DFT results

Q: What does B2GP-PLYP-D3(BJ)//ωB97X-D3(BJ) give for gaseous AlCl(NH2)2 (name: diamidochloroaluminium) (remark: not checked against measurements; the ion is at best metastable)?
A: The adiabatic electron affinity is -0.06 eV and the anion vertical detachment energy is 1.23 eV.